Calculated properties

r2SCAN+rVV10 gives the reaction Al-O + H2O → Al-OH + H-O of one molecule with one Al-O bond in amorphous Al2O3 network (in the product state for one representative 1.95 Å Al–O bond, attacked Al initially coordinated by 5 O, leaving O by 3 Al at 98° and 121° to that bond) (remark: a learned potential made the glass; other bonds change too) a Bader charge on Al at the site of attack of 2.51 e, a partial charge (Bader) on the leaving O of -1.50 e, a Bader charge on the O atom of the molecule of -1.55 e and a Bader charge of the transferred hydrogen of 0.62 e.